HSE06 with independent particles gives BiTeF (P4/nmm, #129) (wavelength: 193) a HSE06 absorption coefficient at 193 nm of 140.45 per μm and an ion-clamped IPA dielectric constant computed on HSE06 bands of 22.17. r2SCAN+rVV10 with independent particles and G0W0's gap, at long wavelengths predicts that LiInTe2 (Pmc21) (gap: G0W0, wavelength: 589, thickness: 500) has a static refractive index in the independent-particle approximation of 2.47 and a zero-frequency birefringence at the independent-particle level of 0.006. r2SCAN+rVV10 predicts that a (110)-oriented surface of KMoSbO5 (P21/c, #14) has an E_surf of 0.51 J m-2. DFT (r2SCAN) gives TaPtGa (Cmcm, #63) a bulk modulus K of 229 GPa. DFT (r2SCAN) gives ruthenium disulfide (Pbca, #61) a shear elastic modulus of 122 GPa and a modulus of elasticity in tension of 298 GPa. DFT (PBEsol) gives InTa3Se6 (P-62m, #189) a total magnetic moment per atom of 0.00 μB/atom. r2SCAN+rVV10 with the gap of G0W0 from r2SCAN, with independent particles gives antimony oxychloride (R-3, #148) (gap: G0W0, wavelength: 193, period: 100, width: 30, height: 150) a refractive index n of the film at 193 nm of 2.72 and an extinction coefficient κ of the film at a wavelength of 193 nm of 0.87. r2SCAN+rVV10, from the Fermi surface predicts that PbGeAsO6 (P312) has a mean plasma frequency of 2.93 eV. r2SCANh gives CsBa2Pd2Si15 (F-43m, #216) a crystallographic density D_x of 4.05 g/cm3 and a decomposition energy (negative if stable) of 100 meV per atom. phonons at Γ and the response to a field (r2SCAN+rVV10) gives CaPb4Se5 (I4/m, #87) (temperature: 600, bands: hse06, carriers: electrons, doping: 19) a relative permittivity ε_r (static, AMSET input) of 75.5 and an effective polar-optical-phonon (POP) energy of 19 meV. DFT (r2SCAN) gives Ge31Si (P3m1, #156) a V/N of 22.7 Å^3/atom. DFT (r2SCAN) gives Hf6CO (P-31c) an electron–phonon coupling constant times mean square phonon energy in r2SCAN of 98 meV², an ω_log (r2SCAN) of 16.4 meV and a thermodynamic critical field H_c at 0 K of 0 mT. DFT (PBEsol) predicts that gallium arsenide (temperature: 300) has a κ_L in the highest-conductivity direction (BTE, PBEsol, 300 K) of 38.06 W/(m·K), a κ_l,avg (300 K, isotopically pure, BTE, PBEsol) of 38.75 W/(m·K), a 4ph share of the total scattering rate of heat-carrying phonons in a PBEsol phonon BTE calculation at 300 K of 11.6 %, a PBEsol BTE phonon MFP at 50% thermal conductivity accumulation at 300 K of 246.0 nm, an a-axis lattice thermal conductivity at 300 K (BTE, PBEsol) of 38.06 W/(m·K) and a κ_ph,b (300 K, PBEsol BTE) of 38.06 W/(m·K). In the lab, GaAs (F-43m) shows a thermal conductivity of 46 W/(m K) (typical value). DFT (r2SCAN) predicts that Cd4SnAs2Se3 (I-4m2) has an E_form of -0.53 eV/atom. DFT (r2SCAN) predicts that RuGa2Al (P42/mnm, #136) has a total magnetic moment per atom of 0.00 μB/atom. DFT (r2SCAN) gives Zn11Tl (I41/amd, #141) an E_form of 0.03 eV/atom.